DFT results

1. Cu₂NbO₄F [Cmc2₁]: DFT (r2SCAN) E_form -1.84 eV atom⁻¹
2. GaAl(OH)₂F₄ [Imma]: hybrid DFT (HSE06) E_form -2.49 eV atom⁻¹
3. Sn₂GeAs₄ [P3m1]: r2SCAN+rVV10 atomic volume 26.1 Å³/atom
4. Sc4B3Bi [Cmmm]: DFT (r2SCAN) atomic volume 17.8 Å³/atom
5. HgMnTe [P4/nmm], (103) surface: DFT (r2SCAN) (remark: perhaps lowered by a distortion) surface energy γ 0.24 J/m2
6. Cu3Cd2Zn [R-3m]: r2SCAN+rVV10 shear modulus 42 GPa, tensile modulus 112 GPa
7. Al₅GeV₃SiO₁₆ [P1]: hybrid DFT (HSE06) calculated direct band gap 3.03 eV, D_calc 4.54 g/cm3, energy relative to the most stable decomposition products 78 meV atom⁻¹
8. Cu₂Se₃ [C2/m]: r2SCAN+rVV10 D_calc 6.08 g/cm3, energy relative to the most stable decomposition products 15 meV atom⁻¹, cohesive energy of the solid 3.42 eV atom⁻¹, D(EF) 0.39 per eV per atom
9. Sr2ZnGeS5 [Pbca]: DFT (r2SCAN) E_form -1.48 eV atom⁻¹
10. Hf4S5 [Cm]: r2SCAN+rVV10 atomic volume 18.3 Å³/atom
11. LuFe2CrO6 [R3]: r2SCAN+U D_calc 6.65 g/cm3, energy relative to the most stable decomposition products 57 meV atom⁻¹
12. diopside-type CaMgGe₂O₆: DFT (r2SCAN) atomic volume 11.9 Å³/atom
13. Mg₃O₂(TeO₃) [Pmn2₁]: r2SCAN+rVV10 D_calc 4.16 g/cm3, energy relative to the most stable decomposition products 147 meV atom⁻¹, cohesive energy of the solid 4.76 eV atom⁻¹
14. MnPt₂B [Cmcm]: DFT (r2SCAN) D_calc 14.10 g/cm3, energy relative to the most stable decomposition products 168 meV atom⁻¹, cohesive energy of the solid 5.52 eV atom⁻¹, D(EF) 0.30 per eV per atom
15. K₁₂BiInSn₄O₁₈ [Cm]: r2SCAN+rVV10 net magnetization 0.00 Bohr magnetons per atom
16. HfMo₂O₅ [P1̄]: DFT (r2SCAN) calculated band-gap energy 1.12 eV
17. Nb₃Mn₅Al₂ [I4/m]: DFT (r2SCAN) max. atomic moment 3.18 μ_B, net magnetization 0.86 T, Fermi-level spin polarization magnitude 2 %, E(lowest non-FM order) − E(FM) 100 meV per magnetic atom
18. Pd2CoSi [Pnma], double counting: fixed, bands: pbesol, kelvin: 600: PBEsol+DMFT at 600 K with a fixed double counting magnetic-ion character at the poorer band edge in DMFT, set to 0 if gapless or if a wide band determines the gap 0.00 %
19. Ti₃OsReO₁₀ [P4̄2₁m]: r2SCAN+U max. atomic moment 1.25 μ_B, net magnetization 0.00 T, Fermi-level spin polarization magnitude 0.00 %, E(lowest non-FM order) − E(FM) -43.3 meV per magnetic atom
20. WFeB(210) slab [Pnma]: DFT (r2SCAN) E_vac − EF 4.94 eV
21. SrMn₂As₂ [Pnma]: DFT (r2SCAN) calculated band-gap energy 1.00 eV
22. PtWCl₆ [P1̄]: r2SCAN+rVV10 (remark: the magnetic order is undecided) max. atomic moment 0.55 μ_B, net magnetization 0.01 T, Fermi-level spin polarization magnitude 15 %, E(lowest non-FM order) − E(FM) 0.0 meV per magnetic atom
23. MnAlSi2 [Cmcm]: DFT (r2SCAN) E_form 0.05 eV atom⁻¹
24. FeBeSi(211) slab [I4mm], ISPIN = 1: DFT (r2SCAN) (remark: may be polar) surface energy γ 2.69 J/m2